Computed values

## MgHfO3 in Pna21
HSE06 results
calculated least direct gap: 6.45 eV
calculated band gap with spin-orbit coupling: 6.42 eV

## ZnRe3N6 in P63/mcm, (11-25) surface
GGA-PBEsol results
surface energy: 1.40 J/m2

## tetragonal Tl₂MgO₄ in P4₁22, no. 91
r²SCAN results
shear modulus: 39 GPa
Young's modulus: 107 GPa

## orthorhombic SiSe in Cmcm, no. 63
vdW-DF-cx results
volume: 24.2 Å³/atom

## Sr2La2Mg2TaSbO12 in P21, (10-1) surface
r²SCAN results
surface energy: 1.49 J/m2

## Li10SrLa4Al4SiO20 in Cm
PBE0 results
volume: 11.2 Å³/atom

## monoclinic Cu₂Ni₂Mo₃O₁₂ in C2/c, no. 15
r2SCAN+U results
formation energy: -1.55 eV/atom

## orthorhombic RhO₂ in Pnma, no. 62
r2SCAN+rVV10 results
bulk modulus: 135 GPa